First-principles data

According to DFT-PBEsol, Hf2GaBi3 in P-4m2 (remark: without LO-TO splitting) has a maximum zone-center phonon frequency (no LO-TO splitting) of 174 cm⁻¹.